Simulation summary

Formula; Space group; System; Method; Remark; Average electron effective mass [m_e]; experimental value
Ga4C2SSe; I-4; on the lattice of Al4C2SSe; DFT (PBEsol); -; 0.31; -
SrO2; Pnma; +1.5% biaxial strain in the (010) plane, other dimensions held; DFT (PBEsol); doubtful: the k-points may have missed a band edge, or a crossing of bands; 1.11; -
C6H2Br2N2O; P212121; -; r2SCAN+D3(BJ); -; 4.24; -
ZnAs2Te; R3m; (0001) plane strained biaxially by +1%; r2SCAN+D3(BJ); doubtful; 0.23; -
Y2Sr2O5; P4/mmm; -; LDA (VWN); -; 0.37; -
LuYSi2O7; C2; -; LMBJ; -; 2.12; -
Al4SiO8; C2/m; -3.6% biaxial strain in the (001) plane, other dimensions held; DFT (PBEsol); -; 0.43; -
Ag3CuSe2; R-3m; -; r2SCAN meta-GGA; -; 0.31; -
Zn4SSe2Te; Pmm2; -; WC; -; 0.10; -
PbCa3Se4; Imma; -; r2SCAN meta-GGA; -; 0.22; -
C10H2F4O2Se; P-1; -; PBEsol+D3(BJ); -; 1.18; -
M-dysprosium niobate; -; -; HISS; -; 1.15; -
tetragonal germanium dioxide; -; -; DFT (PBEsol); -; 0.23; -
SnGa2ZnN4; Pm; -; r2SCAN+rVV10; -; 0.11; -
In2CS; I-42d; -; MS2; -; 0.08; -
O; C2/m; at 6 GPa; HSE06+D3(BJ); -; 1.04; -
GaNbO4; C2/m; -; DFT-LDA; -; 1.73; -
C14H4Se12; P21; on the lattice of C14H4S12; HSE06+D3; -; 2.77; -
MgCaRb2Sb2; P-4m2; -; vdW-DF3-opt2; -; 0.15; -
wurtzite cadmium telluride; P63mc; -; rSCAN; -; 0.09; CdTe (phase not stated): electron mass 0.096 m_e (zone-centre band edge, estimated for 0 K)
hafnium disulfide; Pca21; -; TASK; -; 0.79; -
WMoTe4; P-6m2; -; rev-vdW-DF2; -; 0.46; -
BScN2; P-3m1; -; HLE16; -; 1.11; -
Zn2Mg2SiGeO8; Cm; pressurized to 12 GPa; TPSS; -; 0.33; -